Calculated properties

When Mg3Sn4 in R-3m, #166 is calculated with DFT (r2SCAN), the spectral reflectance R(λ) at 450 nm is 54 %, the spectral reflectance R(λ) at 550 nm is 84 %, the spectral reflectance R(λ) at 633 nm is 91 % and the spectral reflectance R(λ) at 650 nm is 92 %.